First-principles data

Mn2SeS [R-3m]
functional: GGA-PBE
density: 5.05 g/cm³
energy above competing phases: 85 meV/atom
cohesive energy: 3.82 eV/atom